Simulation summary

Crystal  System  Functional  Remark  Infrared intensity (per cell, field normal to the surface) [km/mol]
hydroxylated α-cristobalite SiO2(101) (single silanols, 4.9 OH/nm²)  band of the Si-O stretch of O bonded to Hf and Si (mixed with the Hf-O stretch of O bonded to Hf and Si; one mode per cell) at the reacting site after the step O-H* + Hf(MeCp)2Me(OMe) → O-Hf(MeCp)Me(OMe)* + MeCpH, cell area 1.6 nm²  r2SCAN+rVV10  not checked against measurements; the product may have lower forms  390